DFT results

With r2SCAN+rVV10, we obtain for a 4-atom Pd cluster on TiN(111), with a full layer of NH in the places of the next N (lowest heaped or upright form) (remark: an idealized termination) a shortest Pd-Pd distance within the cluster of 2.51 Å, a shortest distance to a surface H atom of 2.14 Å, a net Bader charge on the cluster of 0.00 e, a net Hirshfeld spin moment on the cluster of 1.7 μB and an adhesion energy against the free cluster frozen in this shape (positive if bound) of 2.18 eV.
With transition-state theory on HSE06-D3(BJ)//r2SCAN+rVV10, we obtain for the etch step NF3(g) → F (on 1 Hf) + NF2 (on 1 Hf) (NF3 breaking its N-F bond) on bare monoclinic HfO2(-111) (1.31 nm² cell) (remark: not checked against measurements) a log10 of the rate of crossing the barrier in s⁻¹ (from the gas at 1 Torr, per free site, 25 °C) of -6.9, a log10 of the rate of crossing the barrier in s⁻¹ (from the gas at 1 Torr, per free site, 250 °C) of -2.9, a log10 of the rate of crossing the barrier in s⁻¹ (from the gas at 1 Torr, per free site, 600 °C) of -0.6, a log10 of the rate constant of crossing the barrier in s⁻¹ (from the adsorbed state, 25 °C) of -1.4, a log10 of the rate constant of crossing the barrier in s⁻¹ (from the adsorbed state, 250 °C) of 4.9 and a log10 of the rate constant of crossing the barrier in s⁻¹ (from the adsorbed state, 600 °C) of 8.2.